Calculations on BiNi2SbO8 in Imm2 with DFT-LDA yield a computed band gap of 0.00 eV. Calculations on ordered CsMg0.5Cd0.5AgS2 in C222 with HSE yield a computed band gap of 3.28 eV. With SOGGA, we obtain for Ba3Fe3Si2TaO14 in P321 (spins parallel) (remark: doubtful: the cell isn't fully relaxed) a computed band gap of 0.76 eV. Calculations on A-La2O3 (+2% uniaxial deformation along [11-20], cell otherwise fixed) with PBE0@PBE yield a computed band gap of 6.39 eV. As measured, unstrained La2O3 (P-3m1) has a band gap of 6.0 eV (approximate). Calculations on AgMn2Ta3 in P4/mmm (in the unit cell of Hf3Mn2Ag) with HSE yield a computed band gap of 0.00 eV. With TASK, we obtain for HgCsN3O6 in R3 a computed band gap of 1.56 eV. Calculations on PdTiGe in P-62m (ε_[0001] = +1.6%, uniaxial) with HSE yield a computed band gap of 0.00 eV. Calculations on Y3NiZn2Al3 in P-62m (-2% uniaxial strain along [0001]) with LAK yield a computed band gap of 0.00 eV.